{"formula": "hafnium zirconium nitride (HfZr2N3)", "sg": "I4/mmm, no. 139", "xc": "r²SCAN", "lattice constant a [Å]": 3.224, "lattice constant c [Å]": 13.73}
{"formula": "HfZrO4", "sg": "Pmn21", "case": "Ti substituting for Zr, 1 in 4", "xc": "r²SCAN", "lattice constant a [Å]": 3.199, "lattice constant b [Å]": 9.624, "lattice constant c [Å]": 4.805, "mean distance from the doped site to its 6 nearest neighbours [Å]": 1.994, "change in volume per atom [%]": -2.498}
{"formula": "lanthanum trihydride", "sg": "Fm-3m, no. 225", "expt.": "a = 5.604 Å (cubic, 298 K, extrapolated from high temperature data), density 5.36 g/cm³ (cubic, 298 K)", "xc": "GGA-PBE", "lattice constant a [Å]": 5.563, "density [g/cm³]": 5.476, "mean distance to the nearest neighbour [Å]": 2.409, "shortest distance between two atoms [Å]": 2.409}
{"formula": "tungsten tantalum telluride (WTaTe4)", "sg": "P-6m2, no. 187", "xc": "rev-vdW-DF2", "lattice constant a [Å]": 3.603, "lattice constant c [Å]": 13.98}